{"compound": "tetragonal Al2Au2CuSc2Zn", "space_group": "P-4m2", "method": "r2SCAN", "unscreened free-electron (Drude) plasma energy [eV]": 4.65, "minimum unscreened plasma energy over polarizations [eV]": 4.58, "position of the lowest plasmon resonance [eV]": 13.90, "localised surface plasmon Q factor (−ε_1/ε_2) for 633 nm light": 0.31, "solar energy absorption of an opaque layer [%]": 43, "light transmittance τ_v of a 10 nm layer [%]": 26}
{"compound": "orthorhombic Ga3PdY", "space_group": "Pnma", "method": "r2SCAN", "unscreened free-electron (Drude) plasma energy [eV]": 3.87, "minimum unscreened plasma energy over polarizations [eV]": 2.68, "position of the lowest plasmon resonance [eV]": 14.32, "solar energy absorption of an opaque layer [%]": 41, "light transmittance τ_v of a 10 nm layer [%]": 22, "width of the hyperbolic region [eV]": 0.00}
{"compound": "trigonal AlBa2Pd4Sn", "space_group": "P-3m1", "method": "r2SCAN", "unscreened free-electron (Drude) plasma energy [eV]": 4.80, "minimum unscreened plasma energy over polarizations [eV]": 1.08, "position of the lowest plasmon resonance [eV]": 9.37, "localised surface plasmon Q factor (−ε_1/ε_2) for 633 nm light": 0.25, "solar energy absorption of an opaque layer [%]": 39, "light transmittance τ_v of a 10 nm layer [%]": 47}
{"compound": "La4Sb2PN2", "space_group": "C2/m", "method": "r2SCAN+rVV10", "unscreened free-electron (Drude) plasma energy [eV]": 1.85, "minimum unscreened plasma energy over polarizations [eV]": 0.76, "position of the lowest plasmon resonance [eV]": 12.27, "solar energy absorption of an opaque layer [%]": 70, "light transmittance τ_v of a 10 nm layer [%]": 59, "width of the hyperbolic region [eV]": 0.56}
{"compound": "tetragonal GeHf4Pt", "space_group": "P4/mcc", "method": "r2SCAN", "unscreened free-electron (Drude) plasma energy [eV]": 2.96, "minimum unscreened plasma energy over polarizations [eV]": 2.12, "position of the lowest plasmon resonance [eV]": 15.95, "solar energy absorption of an opaque layer [%]": 44, "light transmittance τ_v of a 10 nm layer [%]": 26, "width of the hyperbolic region [eV]": 0.00}
{"compound": "Zr2TaC3", "space_group": "Pnma", "method": "r2SCAN", "unscreened free-electron (Drude) plasma energy [eV]": 5.02, "minimum unscreened plasma energy over polarizations [eV]": 4.90, "position of the lowest plasmon resonance [eV]": 17.23, "solar energy absorption of an opaque layer [%]": 51, "light transmittance τ_v of a 10 nm layer [%]": 42, "width of the hyperbolic region [eV]": 0.00}
{"compound": "rhombohedral BiIn2Te", "space_group": "R-3m", "method": "r2SCAN+rVV10", "unscreened free-electron (Drude) plasma energy [eV]": 6.00, "position of the lowest plasmon resonance [eV]": 13.63, "localised surface plasmon Q factor (−ε_1/ε_2) for 633 nm light": 0.03, "solar energy absorption of an opaque layer [%]": 36, "light transmittance τ_v of a 10 nm layer [%]": 14, "width of the hyperbolic region [eV]": 0.00}
{"compound": "orthorhombic La2PdZn3", "space_group": "Fmmm", "method": "r2SCAN", "unscreened free-electron (Drude) plasma energy [eV]": 3.76, "minimum unscreened plasma energy over polarizations [eV]": 3.29, "position of the lowest plasmon resonance [eV]": 11.95, "localised surface plasmon Q factor (−ε_1/ε_2) for 633 nm light": 1.0, "solar energy absorption of an opaque layer [%]": 32, "light transmittance τ_v of a 10 nm layer [%]": 39}
{"compound": "CsPaPt2Sb2", "space_group": "P-3m1", "method": "r2SCAN+rVV10", "unscreened free-electron (Drude) plasma energy [eV]": 1.34, "minimum unscreened plasma energy over polarizations [eV]": 0.75, "position of the lowest plasmon resonance [eV]": 11.36, "solar energy absorption of an opaque layer [%]": 59, "light transmittance τ_v of a 10 nm layer [%]": 34, "width of the hyperbolic region [eV]": 0.00}
{"compound": "trigonal O6SrTaTe", "space_group": "P-31c", "method": "r2SCAN", "unscreened free-electron (Drude) plasma energy [eV]": 1.49, "minimum unscreened plasma energy over polarizations [eV]": 0.36, "position of the lowest plasmon resonance [eV]": 0.77, "threshold photon energy ħω_ib for interband absorption [eV]": 2.26, "width of the transparency window above the plasmon [eV]": 1.48, "solar energy absorption of an opaque layer [%]": 83}
{"compound": "orthorhombic CaNi2Sn", "space_group": "Pmma", "method": "r2SCAN", "unscreened free-electron (Drude) plasma energy [eV]": 4.15, "minimum unscreened plasma energy over polarizations [eV]": 3.96, "position of the lowest plasmon resonance [eV]": 12.80, "localised surface plasmon Q factor (−ε_1/ε_2) for 633 nm light": 0.49, "solar energy absorption of an opaque layer [%]": 37, "light transmittance τ_v of a 10 nm layer [%]": 35}
{"compound": "Nb2Au3", "space_group": "I4/mmm", "method": "r2SCAN", "unscreened free-electron (Drude) plasma energy [eV]": 6.30, "minimum unscreened plasma energy over polarizations [eV]": 4.63, "position of the lowest plasmon resonance [eV]": 12.55, "localised surface plasmon Q factor (−ε_1/ε_2) for 633 nm light": 0.38, "solar energy absorption of an opaque layer [%]": 33, "light transmittance τ_v of a 10 nm layer [%]": 26}
{"compound": "tetragonal Pd3ScZr2", "space_group": "P4/mmm", "method": "r2SCAN", "unscreened free-electron (Drude) plasma energy [eV]": 5.17, "minimum unscreened plasma energy over polarizations [eV]": 4.22, "position of the lowest plasmon resonance [eV]": 11.23, "localised surface plasmon Q factor (−ε_1/ε_2) for 633 nm light": 1.2, "solar energy absorption of an opaque layer [%]": 35, "light transmittance τ_v of a 10 nm layer [%]": 55}
{"compound": "Sr2Al3Ge4", "space_group": "Cmce", "method": "r2SCAN", "unscreened free-electron (Drude) plasma energy [eV]": 3.56, "minimum unscreened plasma energy over polarizations [eV]": 2.16, "position of the lowest plasmon resonance [eV]": 14.12, "solar energy absorption of an opaque layer [%]": 39, "light transmittance τ_v of a 10 nm layer [%]": 16, "width of the hyperbolic region [eV]": 0.00}
{"compound": "orthorhombic In5MgSn2", "space_group": "Pbam", "method": "r2SCAN", "unscreened free-electron (Drude) plasma energy [eV]": 7.50, "minimum unscreened plasma energy over polarizations [eV]": 7.13, "position of the lowest plasmon resonance [eV]": 11.70, "localised surface plasmon Q factor (−ε_1/ε_2) for 633 nm light": 2.1, "solar energy absorption of an opaque layer [%]": 11, "light transmittance τ_v of a 10 nm layer [%]": 13}
{"compound": "hexagonal GeNiPd", "space_group": "P-62m", "method": "r2SCAN", "unscreened free-electron (Drude) plasma energy [eV]": 4.06, "minimum unscreened plasma energy over polarizations [eV]": 3.86, "position of the lowest plasmon resonance [eV]": 17.36, "localised surface plasmon Q factor (−ε_1/ε_2) for 633 nm light": 0.05, "solar energy absorption of an opaque layer [%]": 43, "light transmittance τ_v of a 10 nm layer [%]": 25}
{"compound": "Y4ScS7", "space_group": "Cm", "method": "r2SCAN", "unscreened free-electron (Drude) plasma energy [eV]": 2.08, "minimum unscreened plasma energy over polarizations [eV]": 0.81, "position of the lowest plasmon resonance [eV]": 1.21, "threshold photon energy ħω_ib for interband absorption [eV]": 0.93, "width of the transparency window above the plasmon [eV]": 0.00, "solar energy absorption of an opaque layer [%]": 77}
{"compound": "monoclinic AlBa2GePd6", "space_group": "C2/m", "method": "r2SCAN", "unscreened free-electron (Drude) plasma energy [eV]": 2.98, "minimum unscreened plasma energy over polarizations [eV]": 2.53, "solar energy absorption of an opaque layer [%]": 48, "light transmittance τ_v of a 10 nm layer [%]": 25, "width of the hyperbolic region [eV]": 0.00, "mean imaginary part of the interband dielectric function from 800 to 2500 nm": 23}
{"compound": "orthorhombic Cu2GaSiSr", "space_group": "Imm2", "method": "r2SCAN", "unscreened free-electron (Drude) plasma energy [eV]": 5.09, "minimum unscreened plasma energy over polarizations [eV]": 4.49, "position of the lowest plasmon resonance [eV]": 13.49, "solar energy absorption of an opaque layer [%]": 43, "light transmittance τ_v of a 10 nm layer [%]": 22, "width of the hyperbolic region [eV]": 0.00}
{"compound": "hexagonal La2PtSi3", "space_group": "P6/mmm", "method": "r2SCAN", "unscreened free-electron (Drude) plasma energy [eV]": 2.92, "minimum unscreened plasma energy over polarizations [eV]": 2.86, "position of the lowest plasmon resonance [eV]": 14.03, "solar energy absorption of an opaque layer [%]": 51, "light transmittance τ_v of a 10 nm layer [%]": 25, "width of the hyperbolic region [eV]": 0.00}
{"compound": "La4AuIn", "space_group": "P21/m", "method": "r2SCAN", "unscreened free-electron (Drude) plasma energy [eV]": 2.13, "minimum unscreened plasma energy over polarizations [eV]": 2.00, "position of the lowest plasmon resonance [eV]": 11.41, "localised surface plasmon Q factor (−ε_1/ε_2) for 633 nm light": 0.39, "solar energy absorption of an opaque layer [%]": 37, "light transmittance τ_v of a 10 nm layer [%]": 25}
{"compound": "Cu2AuZn2", "space_group": "C2/m", "method": "r2SCAN", "unscreened free-electron (Drude) plasma energy [eV]": 8.43, "minimum unscreened plasma energy over polarizations [eV]": 7.36, "localised surface plasmon Q factor (−ε_1/ε_2) for 633 nm light": 3.2, "solar energy absorption of an opaque layer [%]": 20, "light transmittance τ_v of a 10 nm layer [%]": 45, "width of the hyperbolic region [eV]": 0.00}
{"compound": "cubic Co8N", "space_group": "Fm-3m", "method": "r2SCAN", "unscreened free-electron (Drude) plasma energy [eV]": 3.14, "localised surface plasmon Q factor (−ε_1/ε_2) for 633 nm light": 0.19, "solar energy absorption of an opaque layer [%]": 37, "light transmittance τ_v of a 10 nm layer [%]": 19, "mean imaginary part of the interband dielectric function from 800 to 2500 nm": 59}
{"compound": "orthorhombic MgP2Pd5", "space_group": "Immm", "method": "r2SCAN", "unscreened free-electron (Drude) plasma energy [eV]": 4.32, "minimum unscreened plasma energy over polarizations [eV]": 3.90, "position of the lowest plasmon resonance [eV]": 17.69, "localised surface plasmon Q factor (−ε_1/ε_2) for 633 nm light": 0.32, "solar energy absorption of an opaque layer [%]": 40, "light transmittance τ_v of a 10 nm layer [%]": 35}